mBEEF gives Sr₂CaAsPO₈ in R3m (remark: doubtful: it includes the strain energy of another functional's geometry) a ΔE_f of -2.87 eV per atom.
DFT-PBEsol gives InCu₅ in P-3m1 a ΔE_f of 0.20 eV per atom.
DFT-PBEsol predicts that La₂NiO₄ in I4/mmm has a ΔE_f of -2.68 eV per atom.
DFT-PBEsol gives Li2SrCrO4 in I-42m a ΔE_f of -2.27 eV per atom.
SevenNet-0 (machine-learned potential) predicts that LaPtAl₂ in Cmcm has a ΔE_f of -0.97 eV per atom.
LAK gives TiPt₂Al in P4/mmm (remark: doubtful: it includes the strain energy of another functional's geometry) a ΔE_f of -0.99 eV per atom.
mBEEF gives Cd₄Bi₂O in I4/mmm a ΔE_f of -0.17 eV per atom.
DFT-PBEsol predicts that PdAlCl₆ in P-1 has a ΔE_f of -0.89 eV per atom.
DFT-PBEsol gives Li₂Ta₂SeTe₃ in P3m1 a ΔE_f of -0.68 eV per atom.
PBEsol+D3 predicts that ZnInPTe in R3m (remark: doubtful: it includes the strain energy of another functional's geometry) has a ΔE_f of -0.30 eV per atom.
DFT-PBEsol gives GeC₂As₄ in Pn-3m a ΔE_f of 1.71 eV per atom.
optB88-vdW gives Sr₄Au₄AsPBi₂ in P3m1 (remark: doubtful: it includes the strain energy of another functional's geometry) a ΔE_f of -0.82 eV per atom.
DFT-PBEsol gives LaNiIn in P-62m a ΔE_f of -0.49 eV per atom.
rev-vdW-DF2 predicts that tin ditelluride in P-6m2 has a ΔE_f of -0.06 eV per atom.
PET-OMat-S (machine-learned potential) predicts that Au₈Ag in I4/mmm has a ΔE_f of -0.02 eV per atom.
RPA@r2SCAN gives ZrMnRhGe in F-43m a ΔE_f of -0.50 eV per atom.
DFT-r2SCAN gives LuTlSe₂ in R-3m a ΔE_f of -1.55 eV per atom.
SOGGA predicts that Mo₄Pd₅Pt₃ in C2 has a ΔE_f of -0.26 eV per atom.
r2SCAN+D3(BJ) gives ZrMoS₄ in C2/m a ΔE_f of -1.21 eV per atom.
DFT-r2SCAN predicts that Mn3FePt2Ni6 in Pmm2 has a ΔE_f of -0.28 eV per atom.
GAM predicts that TaNb3Pd2Si4 in Cm (remark: doubtful: it includes the strain energy of another functional's geometry) has a ΔE_f of -0.97 eV per atom.
HSE06+D3(BJ) gives copper(I) telluride in P2₁/c a ΔE_f of -0.12 eV per atom. In the lab, Cu2Te (phase not stated) shows a formation enthalpy of -41.8 kJ/mol (298.15 K).
SOGGA11 gives In₅C₃N in P6₃mc a ΔE_f of 0.73 eV per atom.
DFT-PBEsol predicts that Sn₂BiSbTe₅ in Cmc2₁ has a ΔE_f of -0.10 eV per atom.